DFT results

rock salt Zn0.67Mg0.33O with Se on 4.17% of the anion sites (zero external stress, random alloy modelled by one Zn$_{32}$Mg$_{16}$O$_{46}$Se$_{2}$ SQS) was studied in DFT (LDA) (remark: the same calculation in HSE06 missed its lab check), where its calculated band gap (counting any defect levels) equals 1.5 eV.